formula, case, functional, result
corundum (aluminum(III) oxide), "C_Al–F_O center, C1-symmetric defect with net charge 0", PBEsol at r²SCAN's lattice, average C–O bond length over 3 bonds to the defect C 1.495 angstrom; average F–Al bond length over 2 bonds to the defect F 1.863 angstrom
α-quartz silicon(IV) oxide, "C_Si–S_O center, C1-symmetric defect with net charge 0", HSE06 at r²SCAN's lattice, average C–O bond length over 3 bonds to the defect C 1.377 angstrom